Computed values

With harmonic transition-state theory on r²SCAN+rVV10//rev-vdW-DF2, we obtain for the reaction MoOI* → MoI* + O* on Si-terminated hexagonal MoSi2(10-11) (remark: the same calculation in rev-vdW-DF2 missed its lab check on barriers) a 200 °C forward rate constant, log10(k/s⁻¹) of 8.8, a 300 °C forward rate constant, log10(k/s⁻¹) of 9.5, a 400 °C forward rate constant, log10(k/s⁻¹) of 10.0 and a common logarithm of the rate constant of the back reaction in s⁻¹ per site, at 300 °C and unit coverages of 8.7. With harmonic transition-state theory on RPBE//rev-vdW-DF2, we obtain for c-[C(CHCH)CHCHCHCHCH]* + O* → c-[C(CHC)CHCHCHCHCH]* + OH* on Ru(101̄1) a log10 of the forward rate constant in site⁻¹ s⁻¹ at 200 °C and unit coverages of -0.3, a log10 of the forward rate constant in site⁻¹ s⁻¹ at 300 °C and unit coverages of 2.1, a log10 of the forward rate constant in site⁻¹ s⁻¹ at 400 °C and unit coverages of 3.7 and a common logarithm of the rate constant of the back reaction in s⁻¹ per site, at 300 °C and unit coverages of 4.2. Calculations on the surface reaction Si₃H₈* + I* → SiH₃SiH₂SiH₂* + HI* on the Si-terminated NbSi₂(101̄2) surface with harmonic transition-state theory on rev-vdW-DF2 (remark: this method missed its lab check on barriers; no saddle was found on the path) yield a log10 of the forward rate constant in site⁻¹ s⁻¹ at 200 °C and unit coverages of -1.3, a log10 of the forward rate constant in site⁻¹ s⁻¹ at 300 °C and unit coverages of 1.6, a log10 of the forward rate constant in site⁻¹ s⁻¹ at 400 °C and unit coverages of 3.7 and a common logarithm of the rate constant of the back reaction in s⁻¹ per site, at 300 °C and unit coverages of 9.9. Calculations on decomposition of adsorbed COOH to adsorbed CO and adsorbed OH on the Ir(211) surface with harmonic transition-state theory on rev-vdW-DF2 (remark: this method missed its lab check on barriers) yield a 200 °C forward rate constant, log10(k/s⁻¹) of 9.3, a 300 °C forward rate constant, log10(k/s⁻¹) of 10.0, a 400 °C forward rate constant, log10(k/s⁻¹) of 10.6 and a common logarithm of the rate constant of the back reaction in s⁻¹ per site, at 300 °C and unit coverages of 0.1. Calculations on the reaction SiH3N(CH3)2* → SiH2N(CH3)2* + H* on Si-terminated C54-TiSi2(111) with harmonic transition-state theory on rev-vdW-DF2 (remark: this method missed its lab check on barriers) yield a 200 °C forward rate constant, log10(k/s⁻¹) of 12.9, a 300 °C forward rate constant, log10(k/s⁻¹) of 12.9, a 400 °C forward rate constant, log10(k/s⁻¹) of 12.9, a common logarithm of the rate constant of the back reaction in s⁻¹ per site, at 300 °C and unit coverages of 8.8 and a log10 of the reactive sticking coefficient at 300 °C of 0.0. Calculations on the surface reaction AlH₃Cl_ads → AlH₃_ads + Cl_ads on RhAl(110), Al/Rh termination with harmonic transition-state theory on rev-vdW-DF2 (remark: this method missed its lab check on barriers) yield a 200 °C forward rate constant, log10(k/s⁻¹) of 7.6, a 300 °C forward rate constant, log10(k/s⁻¹) of 8.6, a 400 °C forward rate constant, log10(k/s⁻¹) of 9.2 and a common logarithm of the rate constant of the back reaction in s⁻¹ per site, at 300 °C and unit coverages of 9.8. With harmonic transition-state theory on rev-vdW-DF2, we obtain for the reaction Ir(acac)2* → Ir(CH3C(O)CHC(CH2)O)(acac)* + H* on Si-terminated IrSi(011) (axes b < a < c) (acac: acetylacetonate) (remark: this method missed its lab check on barriers) a 200 °C forward rate constant, log10(k/s⁻¹) of 7.6, a 300 °C forward rate constant, log10(k/s⁻¹) of 8.3, a 400 °C forward rate constant, log10(k/s⁻¹) of 8.8 and a common logarithm of the rate constant of the back reaction in s⁻¹ per site, at 300 °C and unit coverages of 8.7. Calculations on loss of one Cl atom from adsorbed SiCl₄ to the surface, forming SiCl₃* and Cl*, on Si-terminated Mo₃Si(110) with harmonic transition-state theory on RPBE//rev-vdW-DF2 (remark: DFT didn't follow the whole path; the reactant is unbound in this method, so this means little) yield a 200 °C forward rate constant, log10(k/s⁻¹) of 5.6, a 300 °C forward rate constant, log10(k/s⁻¹) of 6.7 and a 400 °C forward rate constant, log10(k/s⁻¹) of 7.5. With harmonic transition-state theory on RPBE//rev-vdW-DF2, we obtain for the reaction Ru(EtCp)* + H* → Ru* + EtCpH* on Ru/Si-terminated CsCl-type RuSi(110) (EtCpH: 1-ethylcyclopentadiene) (remark: the saddle has no imaginary mode on a rigid slab; close to its periodic image, so may depend on the cell's size; the saddle is only one stage's, and another may be higher; the barrier may be too low, as DFT didn't follow the whole path; DFT didn't follow the whole path) a log10 of the forward rate constant in site⁻¹ s⁻¹ at 200 °C and unit coverages of -23.3, a log10 of the forward rate constant in site⁻¹ s⁻¹ at 300 °C and unit coverages of -17.3, a log10 of the forward rate constant in site⁻¹ s⁻¹ at 400 °C and unit coverages of -13.1 and a common logarithm of the rate constant of the back reaction in s⁻¹ per site, at 300 °C and unit coverages of 1.0. With harmonic transition-state theory on rev-vdW-DF2, we obtain for the reaction Al(CH3)2Cl2* + NiCl* → Al(CH3)Cl2* + Ni(CH3)Cl* on Al/Ni-terminated NiAl(110) (remark: this method missed its lab check on barriers; only an estimate, as no saddle converged) a log10 of the forward rate constant in site⁻¹ s⁻¹ at 200 °C and unit coverages of 3.8, a log10 of the forward rate constant in site⁻¹ s⁻¹ at 300 °C and unit coverages of 5.2, a log10 of the forward rate constant in site⁻¹ s⁻¹ at 400 °C and unit coverages of 6.2 and a common logarithm of the rate constant of the back reaction in s⁻¹ per site, at 300 °C and unit coverages of -0.1. Calculations on the reaction RhCl3* + SiH3* → RhCl2* + SiH3Cl* on Si-terminated MnP-type RhSi(011) (axes b < a < c) with harmonic transition-state theory on RPBE//rev-vdW-DF2 (remark: further bonds break past the saddle) yield a log10 of the forward rate constant in site⁻¹ s⁻¹ at 200 °C and unit coverages of 10.1, a log10 of the forward rate constant in site⁻¹ s⁻¹ at 300 °C and unit coverages of 10.6, a log10 of the forward rate constant in site⁻¹ s⁻¹ at 400 °C and unit coverages of 10.9 and a common logarithm of the rate constant of the back reaction in s⁻¹ per site, at 300 °C and unit coverages of 12.4. Calculations on the surface reaction CH₃CH₂CH₂CH₂_ads → CH₃CH₂CH₂CH_ads + H_ads on CoSi(100), Co/Si termination with harmonic transition-state theory on optB88-vdW//rev-vdW-DF2 (remark: the same calculation in rev-vdW-DF2 missed its lab check on barriers) yield a 200 °C forward rate constant, log10(k/s⁻¹) of 7.4, a 300 °C forward rate constant, log10(k/s⁻¹) of 8.3, a 400 °C forward rate constant, log10(k/s⁻¹) of 9.0 and a common logarithm of the rate constant of the back reaction in s⁻¹ per site, at 300 °C and unit coverages of 12.0.